Simulation summary

Formula & Symmetry & Case & Theory & Result & measured \\
\hline
tetragonal BaMg₄GeSb₂ & No. 123 & - & HSEsol & computed minimum vertical gap between the valence and conduction bands 0.69 eV; calculated density 4.28 g/cm3; energy above the convex hull of competing phases 25 meV per atom & - \\
orthorhombic Sc₈Zr₂Al₃Si₇ & No. 38 & - & PBE & calculated density 3.60 g/cm3; energy above the convex hull of competing phases 37 meV per atom; atomisation energy per atom 5.10 eV per atom; DOS at the Fermi level 0.64 per eV per atom & - \\
rhombohedral IrTe₆F₃ & No. 167 & - & r2SCAN+rVV10 & magnetic moment 0.00 μ_B/atom & - \\
LiVSi₂O₆ clinopyroxene & No. 15 & - & r2SCAN+U & calculated density 3.36 g/cm3; energy above the convex hull of competing phases -14 meV per atom & - \\
orthorhombic WMnFe & No. 74 & - & r2SCAN & largest local moment 2.83 Bohr magnetons; spontaneous magnetization 0.30 T; absolute value of the spin polarization at E_F 27 %; lowest energy among non-FM spin configurations, referenced to FM -21.9 meV per magnetic atom & - \\
cubic KGeBr₃ & No. 198 & - & r2SCAN & computed minimum vertical gap between the valence and conduction bands 3.52 eV & - \\
Mo₂Ni₃Si Laves phase & - & - & r2SCAN & calculated density 9.11 g/cm3; atomisation energy per atom 5.33 eV per atom; DOS at the Fermi level 0.71 per eV per atom & - \\
Na3VO4 & R3c & - & r2SCAN & calculated density 2.75 g/cm3; energy above the convex hull of competing phases 27 meV per atom; atomisation energy per atom 4.72 eV per atom & Na3VO4 (cubic): density = 2.722 g/cm³ \\
orthorhombic Na₂CrCl₄ & No. 72 & - & r2SCAN+U & formation energy from the elements -1.69 eV per atom & - \\
AgMnF3 & R3m & - & r2SCAN+U & formation energy from the elements -2.13 eV per atom & - \\
CaIrO3-type NaNiF₃ & - & - & PBE & formation energy from the elements -2.13 eV per atom & - \\
triclinic C₅H₂N₃Cl & No. 1 & - & PBE+D3 & calculated density 1.58 g/cm3 & - \\
cubic Rb₂Sn₂O₃ & No. 199 & - & PBE & computed electronic band gap 1.50 eV & - \\
monoclinic TlNbO₄ & No. 13 & - & r2SCAN+rVV10 & calculated density 7.88 g/cm3; atomisation energy per atom 5.51 eV per atom & - \\
tetragonal PON & No. 76 & - & r2SCAN & calculated density 2.75 g/cm3; energy above the convex hull of competing phases 15 meV per atom; atomisation energy per atom 4.94 eV per atom & - \\
hexagonal ScCo₃C & No. 194 & - & r2SCAN & cell volume per atom 11.2 A^3/atom & - \\
rhombohedral VTcF₆ & No. 148 & - & r2SCANh & cell volume per atom 13.5 A^3/atom & - \\
full-Heusler Ni₂MnSn & - & - & r2SCAN & largest local moment 3.84 Bohr magnetons; spontaneous magnetization 0.95 T; absolute value of the spin polarization at E_F 22 %; lowest energy among non-FM spin configurations, referenced to FM 83 meV per magnetic atom & saturation magnetisation = 0.754 T (full Heusler, approximate value) \\
Ba2HfGeO6 & Fm-3m & - & PBE & magnetic moment 0.00 μ_B/atom & - \\
triclinic Li₂Y₂Co₁₅ & No. 1 & - & r2SCAN & cell volume per atom 12.8 A^3/atom & - \\
tetragonal LiWF₅ & No. 85 & - & r2SCAN+U & formation energy from the elements -2.85 eV per atom & - \\
KZnAs & P-6m2 & - & HSEsol & computed minimum vertical gap between the valence and conduction bands 1.14 eV; calculated density 3.82 g/cm3; energy above the convex hull of competing phases 9 meV per atom & - \\
ilmenite-type CuVO₃ & No. 148 & - & r2SCAN+rVV10 & calculated density 5.54 g/cm3; energy above the convex hull of competing phases -21 meV per atom; atomisation energy per atom 5.49 eV per atom & - \\
tetragonal Sr₂ScUO₆ & No. 87 & - & PBE & cell volume per atom 14.7 A^3/atom & - \\
osarsite (OsAsS) & No. 14 & - & r2SCAN & computed electronic band gap 0.90 eV & optical gap = 1.3 eV (298 K, approximate value, diffuse reflectance) \\
vulcanite CuTe & Pmmn & - & r2SCAN & calculated density 6.58 g/cm3; atomisation energy per atom 3.16 eV per atom; DOS at the Fermi level 0.35 per eV per atom & density = 7.09 g/cm³ (orthorhombic, 298 K), cohesive energy = 578 kJ/mol, or 3 eV per atom (heats of formation) \\
monoclinic LuFe₂O₄ & No. 6 & - & r2SCAN+U+V (U and V by linear response) & largest atomic magnetic moment from r²SCAN+U+V 3.94 Bohr magnetons & - \\
tetragonal HfCuSiAs & No. 129 & - & r2SCAN & calculated density 9.03 g/cm3; energy above the convex hull of competing phases 11 meV per atom; atomisation energy per atom 5.04 eV per atom; DOS at the Fermi level 0.15 per eV per atom & - \\
rutile-type TaO₂ & - & - & r2SCAN & formation energy from the elements -2.81 eV per atom & - \\
Ta3Re3SiB2 & P-62m & - & r2SCAN & magnetic moment 0.00 μ_B/atom & - \\
cubic Ir₆Ga₂B & No. 225 & - & r2SCAN & cell volume per atom 13.7 A^3/atom & - \\
monoclinic Cs₃RbSi₄ & No. 9 & ISPIN = 1 & r2SCAN & formation energy from the elements -0.14 eV per atom & - \\